Calculated properties

SrCaO$_{2}$ (strontium calcium oxide) (P4/mmm) by HSE12 -> calculated bandgap 5.41 eV
Cs$_{3}$RbBr$_{4}$ (cesium rubidium bromide) (Cmmm), +1% strain applied along the [001] axis by HSE06 -> calculated bandgap 5.42 eV
MgMn$_{2}$Hg$_{2}$Te$_{5}$ (magnesium manganese mercury telluride) (Imm2), same cell size and shape as MgCd$_{2}$Hg$_{2}$Te$_{5}$ by r²SCAN50 -> calculated bandgap 3.33 eV
intermetallic WMoPt$_{2}$Al$_{4}$ (Pmmm) by PBEsol+DMFT -> calculated bandgap 0.00 eV